Simulation summary

Ta2Pt3S8(100) (space group Pbam, No. 55), top layer S, then Pt, S, S, Ta and S, from the bulk band edges by DFT-HSE06 → ionisation energy 5.85 eV